When a regular Si-O bond near the interface of SiO2 on the polar faces of GaN (1.3 Å into the amorphous SiO2 from interface 1, the Ga face, (0001), of GaN against SiO2, total charge 0, reaction: among the atoms of Si-O + H2, a step that breaks Ga-O and H-H and forms Ga-H and O-H) is calculated with RPBE (remark: one path at one site in one model; a more direct path may be much lower; not checked against measurements), the forward barrier is 2.47 eV and the reverse barrier is 2.35 eV.
We ran DFT (r2SCAN) on an O atom (bonded to 3 In and 1 Zn; 2.96 Å from the defect) at an O vacancy holding two H (charge +2; as one H on metal and a hydroxyl; the missing O was bonded to 3 In and 1 Zn; nearest metals Zn at 1.9 Å, In at 2.2 Å, In at 2.2 Å, In at 2.7 Å and Zn at 3.3 Å) in amorphous indium zinc oxide with an atomic In:Zn ratio of 1:1 (remark: such values missed their lab check; a learned potential made the glass; the structure isn't a minimum in HSE06) and found that its quadrupole coupling C_Q of ¹⁷O is -2.59 MHz and its field-gradient asymmetry η is 0.29.
We ran r2SCAN on r2SCAN+rVV10 geometries on an In atom (bonded to 3 C, and to O of the surface) of intact adsorbed InMe3 on hydroxylated α-Al₂O₃(0001) surface with 15.3 bridging OH groups per nm² (coverage 0.73 × 10¹⁴ cm⁻²) and found that its Bader charge of In (ground state) is 1.29 e, its Bader charge of In (with the core hole, counting its charge) is 1.65 e and its adsorbate's gain of Bader electrons with the core hole (which overstates the charge transfer) is 0.13.
We ran DFT (PBEsol) on the band of the O-H stretch of OH bonded to Ge (the lower in wavenumber of 2 such; one mode per cell) at the reacting site after the step O-H* + HfCl4 → O-HfCl3* + HCl on Ge(100)-(2×1) with 0.5 ML OH and 0.5 ML H (one of each on every dimer, OH all on one side of the row) (1.3 nm² per periodic cell) (remark: the product may have lower forms) and found that its harmonic wavenumber is 3445 cm-1.
When the Sb-Si pair (Sb(Si)–Siᵢ) in silicon (charge 0, spin 1/2, about Cs symmetry, nucleus: Sb with 2 Si at 2.45 to 2.47 Å, part of the defect and with the most spin) is calculated with hybrid DFT (HSE06) (remark: the isotropic part lacks core polarization), the isotropic ¹²¹Sb hyperfine coupling a is -86.4 MHz and the axial ¹²¹Sb hyperfine coupling b (A∥ = a + 2b) is 321 MHz.
When the gas-phase reaction MoO2Br2 + SiH(OSiH3)3 → MoH(O)2Br + SiBr(OSiH3)3 (second reactant: a molecular model of a hydride; surface modeled: silica) is calculated with PW6B95-D3(BJ)//ωB97X-D3(BJ) (remark: not checked against measurements), the reaction enthalpy at 298 K is 41.6 kJ/mol.
When an O atom (bonded to 1 Ga and 2 Zn; 3.68 Å from the defect) at an O vacancy (charge 0; the missing O was bonded to 2 Ga and 1 Zn; nearest metals Ga at 2.1 Å, Ga at 2.4 Å, Zn at 2.6 Å, In at 3.6 Å and In at 3.6 Å) in amorphous InGaZnO₄ with a low mass density of 4.75 g cm⁻³ is calculated with DFT (r2SCAN) (remark: not checked against measurements; a learned potential made the glass; with the core hole its sign may differ), the initial-state O 1s binding-energy shift (relative to its element's mean in the defect-free film) is 0.24 eV and the initial-state O 1s binding-energy shift (relative to the same atom without the defect) is 0.01 eV.
We ran r2SCAN+rVV10 on polar o-Hf₀.₅Zr₀.₅O₂ with 3.12% of the cations replaced by Mg and 1.56% of the O sites left vacant as compensation ((001) thin film under -1% epitaxial strain, equal biaxial, one Zr₁₆Hf₁₅MgO₆₃ SQS supercell, single-domain, Cartesian 1 along the longest lattice vector of the polar cell, 3 along +P with fluorite as the zero of polarization) (remark: not checked against measurements) and found that its elastic constant C11 is 412 GPa, its elastic constant C22 is 397 GPa, its elastic constant C33 is 407 GPa, its elastic constant C23 is 140 GPa, its elastic constant C13 is 128 GPa and its elastic constant C12 is 173 GPa.
We ran PBEsol ΔSCF on r2SCAN+rVV10 geometries on a Ru atom (in O2Ru; bonded to 2 O, and to 2 Ru of the surface) of reacted RuO4 (split into O2Ru (on Ru) and 2 × O (on Ru)) on pristine ruthenium (0001) substrate (coverage 0.99 × 10¹⁴ cm⁻²) (remark: not checked against measurements; other products may be lower; less sure for a transition metal in a compound) and found that its core-level Ru 3d5/2 binding-energy shift (relative to Ru bonded to 4 O in gaseous RuO4, after adding the adsorbate-free surface's work function) is -8.74 eV.
When the reaction Ru(acac)2(CO)* → Ru(acac)(CO)* + acac* on Al-terminated RuAl(100) (acac: acetylacetonate) is calculated with RPBE//rev-vdW-DF2 (remark: no saddle was found on the path), the energy of the proposed path's top above the adsorbed reactant is 0.71 eV.
We ran rev-vdW-DF2 on solid Si3O3Cl6 (SMILES Cl[Si]1(Cl)O[Si](Cl)(Cl)O[Si](Cl)(Cl)O1) (molecular crystal, SG P1̄, 2 f.u./primitive cell) (remark: this method missed its lab check on differences between like compounds) and found that its change in zero-point energy on sublimation is -2.0 kJ/mol.
We ran LC-ωPBE + transition-state theory with a kT/h prefactor on a near-interface Ga dangling bond with three N back-bonds at SiO₂ on both polar faces of Al₀.₂₅Ga₀.₇₅N (0.6 Å into the Al0.25Ga0.75N from interface 1, the metal face, (0001), of Al0.25Ga0.75N against SiO2, total charge 0, reaction: Ga• + H2 → Ga-H + H) (remark: one path at one site in one model; the H2 is bound to the site; the released atom ends up bonded, not free; not checked against measurements) and found that its log10 of the zero-point-corrected forward rate per second (at 125 °C) is -1.1, its log10 of the zero-point-corrected forward rate per second (at 400 °C) is 4.8, its log10 of the zero-point-corrected reverse rate per second (at 125 °C) is 0.0 and its log10 of the zero-point-corrected reverse rate per second (at 400 °C) is 5.5.